First-principles data

Tl(0001)/single-layer MoTe2 junction; r²SCAN+rVV10; energy per unit area to separate the interface into unrelaxed slabs 0.499 J/m²; vertical distance between the monolayer and the surface 3.15 Å; WF of the contact 3.59 eV; VL shift on addition of the two-dimensional layer 0.518 eV
tetragonal SrHCl(001) contacted by cubic VN(100); r²SCAN+rVV10 with HSE06 band edges (remark: this method failed a lab check: a barrier's change between two metals on one substrate); electron barrier height 1.58 eV; hole barrier height 3.46 eV
Al0.875Ga0.125As0.0625Sb0.9375/GaSb interface, (001) orientation, at the in-plane lattice constant of GaSb; HSE06+SOC; conduction band offset ΔEc (positive if lower in Al0.875Ga0.125As0.0625Sb0.9375) -0.421 eV; valence band offset ΔEv (positive if lower in GaSb) -0.432 eV; computed band gap Eg of Al0.875Ga0.125As0.0625Sb0.9375 1.44 eV; computed band gap Eg of GaSb 0.589 eV
tetragonal WSi2(001) on a rhombohedral LaCuO2(01-12) substrate; r²SCAN+rVV10 (remark: this method failed a lab check: work of separation); work of separation 2.06 J/m²
bilayer CoCl2; r²SCAN+rVV10; work of separation 0.209 J/m²; ks 10.8 GPa/nm; van der Waals gap (nucleus to nucleus) 3.09 Å
hexagonal perovskite Ba5Ta4O15(0001) covered by cubic CaSe(100); r²SCAN+rVV10 with HSE06 band edges; valence band offset ΔEv (positive if lower in Ba5Ta4O15) 2.50 eV; conduction band offset ΔEc (positive if lower in Ba5Ta4O15) 0.998 eV
GaGeO3 (P-31m); HSE; computed band gap 3.93 eV
P-6m2 WC(10-11) on Pnma SrTa2O6(100); r²SCAN+rVV10 with HSE06 band edges (remark: this method failed a lab check: a barrier's change between two metals on one substrate); electron barrier height 0.284 eV; hole barrier height 4.52 eV